Simulation summary

[DFT-HSE06] Ga2BAs3 [P3m1]: theoretical band-gap energy = 0.8 eV
[DFT-PBEsol] orthorhombic B2CoMn [Pmn21], +1% [100] uniaxial strain: volume per atom = 8 Å3/atom